Computed values

When P_i in diamond-cubic Ge (charge state -1) is calculated with r2SCAN (remark: rough, as its electronic state depends on the k-points), the distance from P to Ge (the 2 nearest Ge) is 2.22 Å, the distance from P to Ge (the 3rd nearest Ge) is 2.73 Å, the distance from P to Ge (the 4th nearest Ge) is 2.79 Å and the distance from P to Ge (the 5th to 6th nearest Ge) is 3.03 Å.